Calculated properties

DFT (r2SCAN) run on Ga₃CrSc₃Ge₂ in No. 189 finished: volume = 17.5 Å³/atom
r2SCAN+rVV10 run on MnCe₂Rb₂Se₆ in No. 12 finished: volume = 32.0 Å³/atom
r2SCAN+rVV10 run on C₁₂H₁₅NO₅S in No. 4 finished: volume = 9.1 Å³/atom
DFT (r2SCAN) run on Sc₂Sr₃O₅Te in No. 123 finished: volume = 17.3 Å³/atom
r2SCAN+rVV10 run on Zr₃CrS₈ in No. 166 finished: volume = 22.0 Å³/atom
DFT (r2SCAN) run on CsPO2Cl2 in Pnma finished: volume = 23.8 Å³/atom
DFT (r2SCAN) run on In₅CoGd in No. 123 finished: volume = 22.2 Å³/atom
DFT (r2SCAN) run on Ni₂Mg₃Ge₃ in No. 63 finished: volume = 16.1 Å³/atom
DFT (r2SCAN) run on BaCd2Si3O9 in P-1 finished: volume = 13.0 Å³/atom
DFT (r2SCAN) run on ScB₉N in No. 166 finished: volume = 7.9 Å³/atom
DFT (r2SCAN) run on MnFeGa2 in Pmmm finished: volume = 13.5 Å³/atom
DFT (r2SCAN) run on RhTi₂Ge₂ in No. 127 finished: volume = 15.5 Å³/atom
DFT (r2SCAN) run on Zn₅AuCu₂ in No. 69 finished: volume = 13.7 Å³/atom
DFT (r2SCAN) run on OsRb₂Cs₃O₆ in No. 12 finished: volume = 20.5 Å³/atom
r2SCAN+rVV10 run on C₈H₁₂Cl₄N₄S₂Zn in No. 2 finished: volume = 12.4 Å³/atom
DFT (r2SCAN) run on Zn₂NiLa₃ in No. 62 finished: volume = 25.3 Å³/atom